{"compound": "tetragonal (P42/nmc) Hf0.5Zr0.5O2 with Gd on 12.5% of the cation sites and compensating vacancies on 3.12% of the O sites", "system": "clamped to the polar phase's (001) plane at +2% biaxial strain, in its own lowest orientation, one quasi-random Hf14Zr14Gd4O62 cell", "method": "LDA", "remark": "not checked against measurements; the tetragonal cell is distorted, and is tetragonal only on average", "min(a_pc, b_pc, c_pc) [Å]": 5.006, "intermediate pseudocubic lattice parameter [Å]": 5.144, "longest pseudocubic lattice constant [Å]": 5.310}